Calculated properties

Formula & Symmetry & Case & Functional & Remark & Result & experiment \\
\hline
AlN (aluminum nitride) & Pa-3 & - & DFT-LDA & - & mean electron effective mass 0.25 electron masses & - \\
Mg2CdZnO4 (magnesium cadmium zinc oxide) & P4/mmm & - & DFT-LDA & - & lowest optical phonon at the zone centre (negative if imaginary) 114.3 cm⁻¹ & - \\
ordered PbSe0.4Te0.6 & C2/m & (001) in-plane biaxial strain of +0.5% & DFT-LDA & doubtful: the gap is so narrow that the bands may be inverted & mean electron effective mass 0.11 electron masses & - \\
B3 AlSb & - & - & DFT (PBEsol) & - & calculated smallest direct gap 1.449 eV & smallest direct gap = 2.3 eV (zincblende, 295 K, critical point E0, electroreflectance) \\